DFT results

hexagonal lanthanum oxide [P3̄m1], Zr–O complex (Zr(La)–Oᵢ), in its lowest form at each charge by r2SCAN (remark: one charge would lose its carrier to a band; not checked against measurements) => trap level E_t − E_v (2+/1+) -0.04 eV, pressure coefficient of the (+2/+1) transition level relative to the valence band maximum -15 meV/GPa, shift per unit pressure of the (+2/+1) trap depth measured from the conduction band edge, E_C − E_T 17 meV/GPa
4H-silicon carbide [P6₃mc], Cl–H complex (Cl(C)–Hᵢ), on the hexagonal site of C, net spin 0 μB at charge 0 and 1 μB at charge -1 by DD-r²SCAN (remark: depends on the cell's size) => acceptor ionization energy (0/1−) 3.09 eV, trap depth E_c − E_t (0/1−) 0.42 eV
β-Si3N4 [P63/m], Al on Si's site next to O on N's site, on the N site with 3 Si neighbours at a mean 1.73 Å, net spin 0 μB at charge 0 and 1 μB at charge -1 by DD-r²SCAN (remark: one charge is never the lowest (negative U)) => acceptor ionization energy (0/1−) 5.81 eV, trap depth E_c − E_t (0/1−) 1.14 eV
low quartz (silica), As–Ga complex (AsSi–GaSi), in its lowest form at each charge by HSE06 (remark: the pair may not be bound; its two charges lie on unlike sites or axes; not checked against measurements) => trap level E_t − E_v (0/2−) 5.40 eV, pressure coefficient of the (0/-2) transition level relative to the valence band maximum 61 meV/GPa, shift per unit pressure of the (0/-2) trap depth measured from the conduction band edge, E_C − E_T 44 meV/GPa
Si on Sn's site in free-standing monolayer SnSe (puckered) by dielectric-dependent range-separated hybrid r²SCAN (remark: one charge is never the lowest in HSE06 (negative U); such values missed their lab check) => trap level E_t − E_v (1+/0) 0.46 eV, donor ionization energy (1+/0) 1.73 eV, (+1/0) charge transition level relative to the vacuum level -4.62 eV
ordered Sc₀.₁₂₅Al₀.₈₇₅N [Cm], Mo interstitial (Moᵢ), an ordered alloy by HSE06 (remark: a lower state may be missing; less sure for a partly filled d or f shell; a charge may not be stable; the host's gap may be too narrow; this method missed its lab check) => trap level E_t − E_v (0/3−) 5.21 eV, trap depth E_c − E_t (0/3−) 0.14 eV
ordered AlSb₀.₇₅As₀.₂₅ [P4̄3m], Pt-on-Al substitution (PtAl), an ordered alloy by r²SCAN+rVV10 with HSE06 band edges (remark: spin-orbit coupling matters here, and is left out; less sure for a partly filled d or f shell) => trap level E_t − E_v (1+/0) 0.46 eV, donor ionization energy (1+/0) 0.96 eV, acceptor ionization energy (0/1−) 0.82 eV, trap depth E_c − E_t (0/1−) 0.60 eV
gallium phosphide (GaP), Ni-on-Ga substitution (NiGa), in its lowest form at each charge by DD-r²SCAN (remark: the spin is unsure; not checked against measurements) => acceptor ionization energy (0/1−) 0.51 eV, pressure coefficient of the (0/-1) transition level relative to the valence band maximum 9 meV/GPa, shift per unit pressure of the (0/-1) trap depth measured from the conduction band edge, E_C − E_T -27 meV/GPa; vs experiment: GaP (F-43m): defect level above the valence band 500 meV, or 0.5 eV (for Ni, acceptor, Ni3+ (d7))